We ran r²SCAN+rVV10 on Cu1 Ga1 S4 Sn1 [No. 82] and found that its B0 is 48 GPa.

When Ti4Cr2Ge5 [Ibam] is calculated with GGA-PBEsol, the B0 is 163 GPa.

When As2 K4 Se5 [No. 14] is calculated with r²SCAN, the B0 is 17 GPa.

When Fe1 P27 Zr26 [No. 225] is calculated with GGA-PBEsol, the B0 is 144 GPa.

When LiY3Te4 [I4/mmm] is calculated with r²SCAN+rVV10, the B0 is 58 GPa.

When Li2AlBO4 [I-4] is calculated with r²SCAN, the B0 is 128 GPa.

When Hf5 O36 Sr24 Zr1 [No. 147] is calculated with r²SCAN, the B0 is 96 GPa.

We ran r²SCAN on C2 Hf1 Zr1 [No. 123] and found that its B0 is 238 GPa.

When Mg2MoO4 [Pbca] is calculated with r²SCAN+U, the B0 is 167 GPa.

When ScReAl [Cmcm] is calculated with r²SCAN, the B0 is 153 GPa.

We ran r²SCAN on Lu3 N8 Zr4 [No. 12] and found that its B0 is 203 GPa.

When Ba3SiS5 [Pnma] is calculated with r²SCAN+rVV10, the B0 is 46 GPa.

We ran r²SCAN on Cu1 Mg3 Pd1 [No. 63] and found that its B0 is 68 GPa.

We ran r²SCAN+rVV10 on cryolite-type trisodium yttrium hexafluoride [No. 14] and found that its B0 is 44 GPa.

We ran r²SCAN on L12 TiPt3 and found that its B0 is 259 GPa.

When CdZrBr6 [P-31c] is calculated with r²SCAN+rVV10, the B0 is 15 GPa.

When Co1 Cu1 Zr1 [No. 74] is calculated with r²SCAN, the B0 is 147 GPa.

When Tm2Si9B36C [Cm] is calculated with r²SCAN, the B0 is 174 GPa.

When brannerite-type cobalt(II) metavanadate is calculated with r²SCAN+U+rVV10, the B0 is 100 GPa.

We ran GGA-PBEsol on C2 Hf1 Zr2 [No. 12] and found that its B0 is 171 GPa.

We ran r²SCAN on Ba2 Co1 F20 Zr3 [No. 1] and found that its B0 is 41 GPa.

When perovskite barium zirconium trisulfide is calculated with r²SCAN, the B0 is 76 GPa.

We ran r²SCAN on B2 Hf1 Ru1 [No. 62] and found that its B0 is 255 GPa.

We ran r²SCAN on Ba24 Mo7 O48 Ru1 [No. 2] and found that its B0 is 94 GPa.